DFT results

Q: What does r²SCAN give for ZrIr2SiGe (I4mm)?
A: The average DOS within approximately ±0.4 eV of the Fermi level is 0.338 states/eV per atom.

Task: estimate the r²SCAN result for Fe8Pt6CoPd (P-1).
Answer: average DOS within approximately ±0.4 eV of the Fermi level 0.515 states/eV per atom, spin polarization near E_F -55.28 % and largest atomic spin magnetic moment 3.339 μB

Task: estimate the r²SCAN result for FePdPt2Ni4 (P-4m2) (under an applied pressure of 6 GPa).
Answer: average DOS within approximately ±0.4 eV of the Fermi level 0.818 states/eV per atom, spin polarization near E_F -64.34 % and largest atomic spin magnetic moment 3.188 μB

Task: estimate the r2SCAN+rVV10 result for NbWMo2Te8 (Pmm2).
Answer: average DOS within approximately ±0.4 eV of the Fermi level 0.315 states/eV per atom

Task: estimate the LDA result for Ge5Si3C6 (Cm).
Answer: average DOS within approximately ±0.4 eV of the Fermi level 0.101 states/eV per atom

Q: What does LDA give for FeZn6 (Fm-3m) (spin polarisation off)?
A: The average DOS within approximately ±0.4 eV of the Fermi level is 0.454 states/eV per atom.

Q: What does BLYP give for CrAu2 (I4/mmm)?
A: The average DOS within approximately ±0.4 eV of the Fermi level is 0.605 states/eV per atom and the largest atomic spin magnetic moment is 3.636 μB.

Task: estimate the HSE06+D3(BJ) result for HfZr2VTe8 (P2/m).
Answer: average DOS within approximately ±0.4 eV of the Fermi level 0.228 states/eV per atom, spin polarization near E_F 18.54 % and largest atomic spin magnetic moment 1.965 μB

Q: What does PBEsol give for Fe6Co2Pt3Ni (Amm2) (+0.75% isotropic strain within the (100) plane)?
A: The average DOS within approximately ±0.4 eV of the Fermi level is 1.028 states/eV per atom, the spin polarization near E_F is -30.17 %, the largest atomic spin magnetic moment is 2.742 μB and the mean biaxial stress (tension positive) is 1.376 GPa.

Q: What does LDA give for Nb2MoWSe8 (Pm) (+1% isotropic strain within the (001) plane)?
A: The average DOS within approximately ±0.4 eV of the Fermi level is 0.407 states/eV per atom.

Task: estimate the LDA result for AgCuHgGeTe4 (C2) (C2 atomic arrangement).
Answer: average DOS within approximately ±0.4 eV of the Fermi level 0.389 states/eV per atom

Q: What does PBEsol give for PbSi5 (Fmm2) (under an applied pressure of 1 GPa)?
A: The average DOS within approximately ±0.4 eV of the Fermi level is 0.134 states/eV per atom.

Task: estimate the PBEsol result for Lu6O3N2 (C2/m) (-1.5% isotropic strain within the (100) plane).
Answer: average DOS within approximately ±0.4 eV of the Fermi level 0.311 states/eV per atom, strain energy E_s 6.274 meV per atom and mean biaxial stress (tension positive) -4.867 GPa

Q: What does rVV10 give for TiNb3SSe7 (P3m1)?
A: The average DOS within approximately ±0.4 eV of the Fermi level is 0.536 states/eV per atom.

Q: What does r²SCAN give for Mn2Co2PdPt5Ni6 (Fmm2)?
A: The average DOS within approximately ±0.4 eV of the Fermi level is 0.711 states/eV per atom, the spin polarization near E_F is -49.81 % and the largest atomic spin magnetic moment is 3.962 μB.

Task: estimate the PBEsol result for Nb10Pb7 (P-31m) (-1.6% isotropic strain within the (0001) plane).
Answer: average DOS within approximately ±0.4 eV of the Fermi level 0.678 states/eV per atom, strain energy E_s 6.110 meV per atom and mean biaxial stress (tension positive) -2.792 GPa